Calculated properties

When hcp Ru asymmetric 22° GB (10 9̄ 1̄ 7)/(5 1̄1 6 7) with interstitial C (site ranked 20 of 101 from the most stable by a learned potential, 0.84 solute atoms per nm²) is calculated with r2SCAN, the shortest C-Ru distance is 1.96 Å, the Bader charge of the C solute is -0.81 e and the Voronoi volume of the C solute is 9.8 Å³.
We ran r2SCAN on C occupying an interstitial site at an asymmetric Σ = 75 grain boundary (52.2°, boundary planes (3 4̄ 0) and (2 1̄1 10)) in CsCl-type RuAl (site ranked 89 of 125 from the most stable by a learned potential, 0.75 solute atoms per nm²) and found that its shortest C-Ru distance is 1.80 Å and its Voronoi volume of the C solute is 9.5 Å³.